[r²SCAN] Pt5Ge (space group No. 12): energy of formation = -0.2 eV/atom
[BEEF-vdW] Fe3Co2Pt4 (space group No. 12) (remark: doubtful: it includes the strain energy of another functional's geometry): energy of formation = -0.1 eV/atom
[MACE-MPA-0 (machine-learned potential)] SrGa2B2O7 (space group No. 155): energy of formation = -2.5 eV/atom
[GGA-PBEsol] LaNi4Ge2 (space group I4/mcm): energy of formation = -0.5 eV/atom
[GGA-PBEsol] Li2SiGe3As6 (space group P1): energy of formation = -0.1 eV/atom
[r²SCAN+rVV10] Mo2Mn3Co (space group No. 166) (remark: doubtful: the reference from which the result counts may be unsound): energy of formation = 0.2 eV/atom
[LDA] Ag8As (space group I4/mmm) (remark: doubtful: it includes the strain energy of another functional's geometry): energy of formation = 0.1 eV/atom
[HSE] TaMo3W4B4 (space group No. 38) (remark: doubtful: it includes the strain energy of another functional's geometry): energy of formation = -0.4 eV/atom
[LDA] YAlO2S (space group P4mm) (remark: doubtful: it includes the strain energy of another functional's geometry): energy of formation = -3.1 eV/atom
[GGA-PBEsol] RbPbTlBr6 (space group No. 149): energy of formation = -1.1 eV/atom
[r²SCAN] RbLiZnTeS (space group No. 20): energy of formation = -1.2 eV/atom
[PET-OMAD-S (machine-learned potential)] Hf4NbS10 (space group C2/m), sheet, 1 layer (remark: doubtful: it includes the strain energy of another functional's geometry): energy of formation = -1.5 eV/atom
[LDA] Cd3S2Te (space group Fdd2) (remark: doubtful: it includes the strain energy of another functional's geometry): energy of formation = -0.5 eV/atom
[LDA] Mg2AgInSe4 (space group I-42m) (remark: doubtful: it includes the strain energy of another functional's geometry): energy of formation = -0.8 eV/atom
[SCAN] Ca8BiAs3O2 (space group No. 38) (remark: doubtful: it includes the strain energy of another functional's geometry): energy of formation = -1.9 eV/atom
[optB86b-vdW] Sr2Pt4NiGe3 (space group No. 115): energy of formation = -0.7 eV/atom